Simulation summary

Compound  Symmetry  System  Functional  Remark  Result
S₄Se₂Te₄W₅  #8  -  r2SCAN+D3(BJ)  -  ΔHf -0.52 eV atom⁻¹
(10-10) wurtzite InN surface  -  12.4 Å film  PW91  doubtful: it includes the strain energy of another functional's geometry  surface energy γ 1.24 J m⁻²